{"compound": "CsLi11Nb12O24", "space_group": "P-3, no. 147", "method": "DFT (r2SCAN)", "ρ [g/cm³]": 5.56, "signed distance to the hull of all other phases (positive above) [meV per atom]": 37, "E_coh per atom [eV/atom]": 5.95}
{"compound": "BeGeO3", "space_group": "P6_3cm, no. 185", "method": "DFT (r2SCAN)", "ρ [g/cm³]": 4.97, "signed distance to the hull of all other phases (positive above) [meV per atom]": 130, "E_coh per atom [eV/atom]": 5.40}
{"compound": "Al6Pd2Pt", "space_group": "P-3m1, no. 164", "method": "DFT (r2SCAN)", "ρ [g/cm³]": 6.14, "signed distance to the hull of all other phases (positive above) [meV per atom]": 30, "E_coh per atom [eV/atom]": 4.68, "DOS(E_F) [per eV per atom]": 0.37}
{"compound": "Ag3AsMg2O6", "space_group": "C2/m, no. 12", "method": "DFT (r2SCAN)", "ρ [g/cm³]": 6.24, "signed distance to the hull of all other phases (positive above) [meV per atom]": -31, "E_coh per atom [eV/atom]": 4.21}
{"compound": "Zr4Pb3CN", "space_group": "P63mc", "method": "DFT (r2SCAN)", "ρ [g/cm³]": 9.08, "signed distance to the hull of all other phases (positive above) [meV per atom]": 71, "E_coh per atom [eV/atom]": 5.64, "DOS(E_F) [per eV per atom]": 0.43}
{"compound": "Ag12Cd12Ga11ScTe36", "space_group": "Cm, no. 8", "system": "spin-unpolarized", "method": "r²SCAN+rVV10", "ρ [g/cm³]": 5.83, "E_coh per atom [eV/atom]": 2.90}
{"compound": "O3SmV", "space_group": "Pnma, no. 62", "method": "r²SCAN+U", "ρ [g/cm³]": 7.09, "signed distance to the hull of all other phases (positive above) [meV per atom]": -91, "experiment": "density = 7.03 g/cm³ (perovskite, from unit-cell volume)"}
{"compound": "Nb2Se6Ti", "space_group": "P-3m1, no. 164", "method": "r²SCAN+rVV10", "ρ [g/cm³]": 5.88, "signed distance to the hull of all other phases (positive above) [meV per atom]": 1, "E_coh per atom [eV/atom]": 4.96, "DOS(E_F) [per eV per atom]": 0.32}
{"compound": "BaCa7N4", "space_group": "P21/m", "method": "r²SCAN+rVV10", "ρ [g/cm³]": 2.74, "signed distance to the hull of all other phases (positive above) [meV per atom]": 45, "E_coh per atom [eV/atom]": 3.92, "DOS(E_F) [per eV per atom]": 0.08}
{"compound": "O6PdV2", "space_group": "P-1, no. 2", "method": "r²SCAN+U", "ρ [g/cm³]": 4.91, "signed distance to the hull of all other phases (positive above) [meV per atom]": 19}
{"compound": "Hf4Si3As5", "space_group": "Pmm2", "method": "DFT (r2SCAN)", "ρ [g/cm³]": 9.10, "signed distance to the hull of all other phases (positive above) [meV per atom]": 6, "E_coh per atom [eV/atom]": 5.27, "DOS(E_F) [per eV per atom]": 0.26}
{"compound": "Tl2TeO3", "space_group": "P-1", "method": "DFT (r2SCAN)", "ρ [g/cm³]": 7.46, "signed distance to the hull of all other phases (positive above) [meV per atom]": 26, "E_coh per atom [eV/atom]": 3.45}
{"compound": "B2 ScCu", "space_group": "Pm-3m", "system": "no spin", "method": "r²SCAN+rVV10", "ρ [g/cm³]": 5.37, "E_coh per atom [eV/atom]": 4.43, "DOS(E_F) [per eV per atom]": 0.61}
{"compound": "LaSmO2I2", "space_group": "P4mm", "method": "r²SCANh", "ρ [g/cm³]": 6.03}
{"compound": "CdNa3O5Sb", "space_group": "P-1, no. 2", "method": "DFT (r2SCAN)", "ρ [g/cm³]": 5.17, "signed distance to the hull of all other phases (positive above) [meV per atom]": 0, "E_coh per atom [eV/atom]": 3.84}
{"compound": "Cu4Ir5Pt6", "space_group": "P-3m1, no. 164", "method": "DFT (r2SCAN)", "ρ [g/cm³]": 18.81, "signed distance to the hull of all other phases (positive above) [meV per atom]": 24, "E_coh per atom [eV/atom]": 5.75, "DOS(E_F) [per eV per atom]": 0.74}